GaAu$_{2}$Mg (P6$_{3}$/mmc)
functional: HSE06
calculated band gap: 0.00 eV

Sr2CuO2ClI (I4mm), (100) surface, 9.9 Å film
functional: HSE06
density of electronic states g(E) within roughly 0.2 eV on either side of the Fermi level: 0.189 states/eV per atom

Ir$_{2}$Ti$_{3}$Ge$_{3}$ (P-62m), substitutional Ga on the Ge site (Ga$_{\mathrm{Ge}}$), 1 in 9
functional: BLYP
density of electronic states g(E) within roughly 0.4 eV on either side of the Fermi level: 0.664 states/eV per atom

Sr$_{8}$N$_{4}$O (F-43m)
functional: LDA
remark: doubtful: it includes the strain energy of another functional's geometry
formation energy: -1.10 eV/atom

Cu$_{2}$RuBa$_{3}$O$_{9}$ (P-3m1), neutral vacancy on the Ba sublattice (V$_{\mathrm{Ba}}$) (site 1 of 2), 30-atom cell, from the pure elements
functional: WC
remark: doubtful: it includes the strain energy of another functional's geometry
E$_{form}$: 9.38 eV

Al$_{2}$PrSi$_{2}$ (P-3m1)
functional: PBEsol+SOC
density of electronic states g(E) within roughly 0.2 eV on either side of the Fermi level: 1.452 states/eV per atom
largest on-site spin moment: 1.965 μB
largest orbital moment magnitude on any atom: 1.419 μB

SnCuPd$_{2}$ (P4/mmm), substitutional Ga on the Sn site (Ga$_{\mathrm{Sn}}$), 1 in 8
functional: PET-OMAD-S (machine-learned potential)
energy of substitution: -0.32 eV

(100)-oriented SnBe$_{2}$SiP$_{4}$ surface (I-4), 13.1 Å film
functional: r2SCAN+rVV10
IP: 5.19 eV

Al$_{5}$FeMn$_{4}$ (P4/mmm)
functional: PBEsol
mean atomic volume: 12.4 Å3/atom

Zn$_{6}$S$_{2}$SeTe$_{3}$ (Cm)
functional: r2SCAN
average electron effective mass: 0.15 m_e

BaPdNiGa (R3m), (11-20) surface, 8.6 Å film
functional: LDA
remark: doubtful: it includes the strain energy of another functional's geometry
surface energy: 1.23 J m⁻²

GaSiTe$_{4}$ (I-4), substitutional Al on the Ga site (Al$_{\mathrm{Ga}}$), 1 in 8
functional: PBEsol
density of electronic states g(E) within roughly 0.4 eV on either side of the Fermi level: 0.531 states/eV per atom

Ir3Co (P-6m2), Pd substituting for Ir (next to 12 Ir), 1 in 27
functional: rMS-RPBEl
density of electronic states g(E) within roughly 0.4 eV on either side of the Fermi level: 1.083 states/eV per atom
spin polarisation near the Fermi level: 1.72 %
total spin moment per cell: 19.68 μB
largest on-site spin moment: 1.957 μB

BaO3 (Aea2), (010) surface, 10.7 Å film
functional: TASK
IP: 4.09 eV

(0001)-oriented Ga$_{2}$Mn$_{2}$Si surface (P-3m1), 14.9 Å film
functional: WC
magnetic moment per atom: 0.89 μB per atom

GaZnAg$_{3}$Mg (P2$_{1}$/m)
functional: PBEsol
lowest optical phonon frequency at Γ (imaginary shown as negative): 50.81 1/cm